First-principles data

Compound	Symmetry	Case	Functional	Remark	Result
thermal-mode ALD Ru on Ru(0001) (precursor: Ru(CH$_{2}$CHCHCH$_{2}$)(CO)$_{3}$, co-reactant: O$_{2}$)	-	doses: 10 Pa for 2 s then 100 Pa for 10 s, with 5 s purges	a mean-field microkinetic model on RPBE//rev-vdW-DF2 (worse than guessing on published processes)	this model missed its lab check; the precursor already loosens a ligand as it lands; the model has no sink for the precursor's carbon, so any that stays limits growth; no sign that the precursor is stable	highest temperature of the ALD window (scanned from 50 to 400 °C) 400 °C
otherwise bare Si$_{0.5}$Ge$_{0.5}$(001)-2×1 surface, biaxially strained by −2.0% to match the in-plane lattice of Si	-	reaction PH2* → PH* + H* (decomposition of an adsorbed fragment; the group's H moves to a surface Si atom that is two bonds from its site, and its P atom bonds to a surface Ge atom that is two bonds from its site) at the two atoms of one dimer (Si-PH2 and Si-H), lateral cell area of 2.36 nm²	HSE06-D3(BJ)//r2SCAN+rVV10	not checked against measurements; one random arrangement of the alloy; the reference surface relaxed to a lower form	reaction energy (to the product, at the best site found) -0.23 eV
a-Al$_{2}$O$_{3}$/a-In$_{3}$GaZn$_{2}$O$_{8}$ interface with a nearby oxygen vacancy	-	6.7 Å into the amorphous In3GaZn2O8 from interface 2, total charge +2, reaction: H in the O vacancy + H on a nearby anion → the vacancy + H2	DFT-r2SCAN	one path at one site in one model; not checked against measurements	forward barrier 0.88 eV
monoclinic ordered In$_{0.125}$Al$_{0.875}$N	Cm	tungsten dopant on an aluminum site ($\mathrm{W_{Al}}$), ordered-alloy cell, site 4b, N coordination number 4, mean interatomic distance to these N atoms 1.90 Å	DD-RSH-CAM	-	highest stable charge 3 e; lowest stable charge -1 e
gas-phase reaction GaCl2(NiPr2) → GaCl2(NHiPr) + propene	-	-	CCSD(T)//PBE0-D3(BJ)	not checked against measurements	activation enthalpy at 298 K (one step) 295.2 kJ/mol
amorphous Si3N4 with 4.3 F and 4.3 NH per nm²	-	etch step (*N)2SiF2 + HF(g) + NH3(g) → (*N)SiF3 + *NH + NH3(g) (HF breaking the Si-N back bond, with NH3 as the proton's relay; once the site has reacted with 1 HF), at the Si that starts bonded to F at 1.58, F at 1.58, N at 1.72 and N at 1.74 Å, whose 1.72 Å bond breaks, 1.16 nm² cell	rev-vdW-DF2//r2SCAN+rVV10	not checked against measurements; a better way to the gas may need less; its edge-sharing tetrahedra may be unusually reactive; one patch of a glass that a learned potential made; one site of one small amorphous model; the surface is metastable, as it has a lower form	desorption energy of the gaseous product 0.42 eV
hexagonal WRh$_{3}$	P6$_{3}$/mmc	-	RPBE + Boltzmann transport	the same calculation in r2SCAN missed its lab check	electron mean free path at 295 K, as ρλ over the phonon-limited resistivity (along a) 4.85 nm; electron mean free path at 295 K, as ρλ over the phonon-limited resistivity (along c) 4.19 nm; current-weighted electron mean free path at 295 K (along a) 6.70 nm; current-weighted electron mean free path at 295 K (along c) 5.60 nm
Rh	Fm-3m	free-standing 3.04 nm thick (100) film, 16 atomic layers	DFT-r2SCAN	this method missed its lab check on elements' work functions	work function 5.09 eV
amorphous In-Ga-Zn oxide (In:Ga:Zn = 2:3:1)	-	In atom (bonded to 5 O; 3.84 Å from the defect) at an O vacancy holding one H (charge +1; as H on metal; the missing O was bonded to 1 In and 2 Ga; nearest metals Ga at 1.8 Å, In at 2.2 Å, Ga at 2.9 Å, Ga at 3.4 Å and Ga at 3.6 Å)	DFT-r2SCAN	not checked against measurements; a learned potential made the glass; includes a lasting rearrangement of the glass; without the cell's charged background, about 0.2 eV higher per unit of positive charge; with the core hole its sign may differ	initial-state In 1s binding-energy shift (relative to its element's mean in the defect-free film) 0.10 eV; initial-state In 1s binding-energy shift (relative to the same atom without the defect) -0.08 eV
amorphous HfO$_{2}$ film surface with an areal OH density of 6.7/nm²	-	reaction Hf(NMe2)4 → HfC8H24N4(H)* (in which the surface's O-H bond parts, with what it took from the surface in brackets; Hf(NMe2)4 = tetrakis(dimethylamido)hafnium) at a full inhibitor layer of (diethylamino)trimethylsilane (bound by SiMe3(NEt2) + H* → SiC3H9* + C4H11N; 2.5 per nm²), less one molecule per cell,, slab cell with a surface area of 1.19 nm²	optB88-vdW//r2SCAN+rVV10	not checked against measurements; a product has no bond to the surface, and might desorb; one patch of a glass that a learned potential made	reaction energy (from the separated reactants to the adsorbed products) -1.12 eV
NH$_{2}$/OH/NH-terminated amorphous Si$_{2}$N$_{2}$O (1.7, 3.4 and 3.4 groups/nm², respectively)	-	reaction O-H* + SiMe3(NMe2) → O-SiMe3* + HNMe2 (SiMe3(NMe2) = (dimethylamino)trimethylsilane), surface cell area 1.18 nm², p = 10 Pa	transition-state theory on optB88-vdW//r2SCAN+rVV10	r2SCAN+rVV10 missed its lab check on sticking probabilities; its edge-sharing tetrahedra may be unusually reactive; one patch of a glass that a learned potential made; the slab has a lower form	Arrhenius activation energy of the reaction from the adsorbed state (250 °C) 0.53 eV; log10 of the rate constant of the reaction from the adsorbed state in s⁻¹ (250 °C) 6.3; log10 of the reverse rate constant in s⁻¹ (250 °C) 0.2; log10 of the reaction probability per collision (250 °C) -3.7
low quartz (SiO$_{2}$)	-	fluorine–fluorine complex ($\mathrm{F_{O}}$–$\mathrm{F_{O}}$), charge -1, spin 1/2, about C1 symmetry, nucleus: Si with 1 F at 1.65 Å, 2 O at 1.70 Å and 1 Si at 2.35 Å, part of the defect and with the most spin	DFT-HSE06	this charge is never the stable one	net spin on the atom (in its Voronoi cell) 0.435 electrons; net s spin on the atom (in its PAW sphere) 0.063 electrons; net p spin on the atom (in its PAW sphere) 0.105 electrons; net d spin on the atom (in its PAW sphere) 0.021 electrons
ZnInGaO4	R3m	Cr on In's site	DFT-r2SCAN	this charge state isn't settled	distance from the Cr atom to its nearest neighbour, O (charge +3) 1.74 Å; displacement of the Cr atom from the lattice site (charge +3) 0.25 Å; distance from the Cr atom to its nearest neighbour, O (charge +2) 1.74 Å; displacement of the Cr atom from the lattice site (charge +2) 0.17 Å; distance from the Cr atom to its nearest neighbour, O (charge +1) 1.93 Å; displacement of the Cr atom from the lattice site (charge +1) 0.01 Å
Si	Fd-3m	ordered alloy with Ge on 1 of 32 Si sites, neutral Si31Ge cell of symmetry I-43m, in shear on (111) along [11-2], other stresses relaxed	DFT-r2SCAN	on a k-mesh that may miss the band edges	calculated band gap (from the highest filled to the lowest empty level, so zero if the guest adds carriers, at 17.5% shear strain) 0.00 eV; calculated band gap (from the highest filled to the lowest empty level, so zero if the guest adds carriers, at 21% shear strain) 0.00 eV; calculated band gap (from the highest filled to the lowest empty level, so zero if the guest adds carriers, at 24.5% shear strain) 0.00 eV; calculated band gap (from the highest filled to the lowest empty level, so zero if the guest adds carriers, at 28% shear strain) 0.00 eV; calculated band gap (from the highest filled to the lowest empty level, so zero if the guest adds carriers, at 31.5% shear strain) 0.00 eV; calculated band gap (from the highest filled to the lowest empty level, so zero if the guest adds carriers, at 33.2% shear strain) 0.00 eV
SiF$_{3}$–CH$_{3}$ + F⁻(aq) (Si–C cleavage, low-k OSG cluster model)	-	no further explicit waters, etchant at 1 mol/L, associative path	ωB97M-V/SMD//B3LYP-D4	this method missed its lab check; with so few waters the separated reactants lie too high, so the etchant seems too reactive	electronic energy of the reactant complex relative to the separated reactants -5.1 kJ/mol; electronic energy of the intermediate relative to the separated reactants (adduct) -112.3 kJ/mol
clean Si(001)-2×1, strained by +1.5% in its plane	-	neutral C atom on Si's site, lateral cell size 2.44 nm²	RPBE//r2SCAN+rVV10	r2SCAN+rVV10 missed its lab check	segregation energy from the ninth atomic layer to the sixth atomic layer (negative if favourable) -0.06 eV
MoS$_{2}$ monolayer	-	one impact of a neutral 5 eV Cl atom, incident along the normal, aimed at a point 0.1 Å from the highest Mo atom, on a line that passes 1.77 Å from S at the top and 1.80 Å from S at the top, slab at 0 K, depths below the host's highest atom, negative above it	r2SCAN molecular dynamics	one trajectory, not a mean	kinetic energy of the slab (at 97.5 fs) 1.49 eV; kinetic energy of the slab (at 116.5 fs) 1.71 eV; kinetic energy of the slab (at 136 fs) 1.80 eV; kinetic energy of the slab (at 156.6 fs) 2.20 eV; kinetic energy of the slab (at 200.5 fs) 1.85 eV
cleavage of free RuI$_{2}$⁺ into RuI and I with the charge retained on the I fragment	-	-	ωB97M-V//ωB97X-D3(BJ)	not checked against measurements; includes a large, rough spin-orbit shift; a ground state's spin is unsure	dissociation energy at 0 K 3.71 eV
quartz-type GeO$_{2}$	-	hafnium dopant on a germanium site ($\mathrm{Hf_{Ge}}$), lowest-energy structure taken separately for each charge	DFT-r2SCAN	not checked against measurements	relaxation volume (charge 0) 16.8 Å³; slope of the formation energy with tensile biaxial strain in the (001) plane (charge 0) -61 meV/%; slope of the formation energy with tensile strain under uniaxial stress along [100] (charge 0, minimum over orientations) -36 meV/%; slope of the formation energy with tensile strain under uniaxial stress along [100] (charge 0, maximum over orientations) 9 meV/%
aqueous-phase [Bi(C$_{2}$H$_{5}$O$_{7}$P$_{2}$)(OH)(H$_{2}$O)$_{4}$]−	-	distorted pentagonal bipyramidal, singlet, ligand bound by 2 phosphoryl O, protonated at alcohol O and phosphoryl O; ligand, in any protonation state: 1-hydroxyethane-1,1-diphosphonate	ωB97M-V/SMD//B3LYP-D4 with no outer waters	-	lowest Wiberg bond order from Bi to the ligand's phosphoryl O 0.36; highest Wiberg bond order from Bi to the ligand's phosphoryl O 0.43; Wiberg bond order from Bi to hydroxide 0.67; lowest Wiberg bond order from Bi to water 0.10; highest Wiberg bond order from Bi to water 0.17
polar orthorhombic (Pca21) HfO2 with Y on 6.25% of the cation sites and compensating vacancies on 1.56% of the O sites	-	(111) film at -3% biaxial strain, one quasi-random Hf30Y2O63 cell, single domain, axis 1 the long one and 3 along the polarization as counted from fluorite	DFT-r2SCAN	not checked against measurements	elastic constant C11 428 GPa; elastic constant C22 420 GPa; elastic constant C33 414 GPa; elastic constant C23 147 GPa; elastic constant C13 149 GPa; elastic constant C12 185 GPa
the gas-phase dissociative electron attachment e⁻ + Mo(O)Et → MoO + C2H5⁻	-	-	ωB97M-V//ωB97X-D3(BJ)	not checked against measurements	thermochemical threshold energy at 0 K 2.95 eV
amorphous oxide with a metal composition of In:Ga:Zn = 1:2:1	-	O atom (bonded to 1 In, 1 Ga and 1 Zn; 3.54 Å from the defect) at an O vacancy holding one H (charge -1; as H on metal; the missing O was bonded to 2 In and 1 Ga; nearest metals Ga at 1.6 Å, In at 1.9 Å, In at 2.3 Å, In at 3.2 Å and Zn at 3.3 Å)	DFT-r2SCAN	such values missed their lab check; a learned potential made the glass; metals trap two of the electrons, and in HSE06 such forms are almost never as stable as charge +1	quadrupole coupling C_Q of ¹⁷O 4.88 MHz; field-gradient asymmetry η 0.44
wurtzite AlN	P63mc	O on N's site next to Y on Al's site, in its lowest form at each charge	DFT-HSE06	not checked against measurements	relaxation volume (charge -1, Fermi level at the valence band top) 17.7 Å³; relaxation volume (charge -1, Fermi level at the conduction band bottom) 10.7 Å³; slope of the formation energy with tensile biaxial strain in the (001) plane (charge -1, Fermi level at the valence band top) -432 meV/%; slope of the formation energy with tensile strain under uniaxial stress along [100] (charge -1, Fermi level at the valence band top, minimum over orientations) -163 meV/%; slope of the formation energy with tensile strain under uniaxial stress along [100] (charge -1, Fermi level at the valence band top, maximum over orientations) -149 meV/%
Cl$_{2}$ adsorbed on a bare CoSi$_{2}$(111) slab with a Si-Co-Si surface trilayer	-	coverage 0.91 per nm², reacted: split into 2 × Cl (on Co and Si), 1 Cl-Cl bond opened	r2SCAN+rVV10	not checked against measurements	reactive adsorption energy from the gas (negative if exothermic) -4.30 eV
one K atom on a free-standing GaSe monolayer missing one Se atom from its upper face	-	-	rev-vdW-DF2 on r2SCAN+rVV10 geometries	not checked against measurements; may not be converged	barrier to pass through the sheet from where it lands (from above) 3.12 eV; barrier to pass through the sheet from where it lands (from below) 3.16 eV
polar orthorhombic (Pca21) HfO2 with La on 6.25% of the cation sites and Ta on 6.25% of the cation sites	-	stress-free, one quasi-random Hf28La2Ta2O64 cell, uniform polarization reversal through the tetragonal structure	DFT-r2SCAN	the same calculation in r2SCAN+rVV10 missed its lab check; real films switch at far lower fields	intrinsic coercive field from the path's steepest slope (forward) 12.8 MV/cm; intrinsic coercive field from the path's steepest slope (backward) 13.9 MV/cm
elementary step SiF* + H* → HF* + Si* on TaSi$_{2}$(10$\bar{1}$2) with Si termination	-	-	rev-vdW-DF2	this method missed its lab check	activation barrier from the separately adsorbed reactants 2.12 eV
subsurface interstitial O in stepped Ir(211)	-	O coverage 9.6 atoms/nm² (7 per cell), most weakly bound atom at its most stable subsurface site within 2.15 Å of the surface, the rest staying adsorbed	rev-vdW-DF2	metastable, as a structure with another adatom moved lies lower	vibrational frequency of O in the fixed host (lowest of three modes) 529 cm⁻¹; vibrational frequency of O in the fixed host (middle of three modes) 580 cm⁻¹; vibrational frequency of O in the fixed host (highest of three modes) 630 cm⁻¹
amorphous Ta$_{2}$O$_{5}$ film surface with an areal OH density of 4.7/nm²	-	HfCl4 adsorbed on a full inhibitor layer of (dimethylamino)trimethylsilane (bound by SiMe3(NMe2) + H* → SiC3H9* + C2H7N; 3.9 per nm²), slab cell with a surface area of 1.27 nm²	transition-state theory on optB88-vdW//r2SCAN+rVV10	not checked against measurements; one patch of a glass that a learned potential made; the slab has a lower form; with estimated vibrations	log10 of the rate constant of molecular desorption in s⁻¹ (150 °C) 10.6; log10 of the rate constant of molecular desorption in s⁻¹ (250 °C) 11.8; log10 of the rate constant of molecular desorption in s⁻¹ (350 °C) 12.5
amorphous oxide with a metal composition of In:Ga:Zn = 3:1:2	-	In atom (bonded to 5 O at 2.08 to 2.29 Å), defect-free, melt-quenched sample 1	r2SCAN with semicore states	such values missed their lab check, which had only other elements; a learned potential made the glass	quadrupole coupling C_Q of ¹¹⁵In 275 MHz
tetragonal Ru$_{2}$Al$_{3}$	I4/mmm	ruthenium-on-aluminum-site plus aluminum monovacancy pair	r2SCAN + transition-state theory with r2SCAN vibrations	this method missed its lab check on diffusion in compounds; its lowest form is Ru vacancy plus 2 × Ru on Al's site; a lower path may exist; uses lower magnetic states in which it wasn't relaxed	log10 of the defect's own diffusion coefficient in cm²/s at 300 °C (along c) -22.8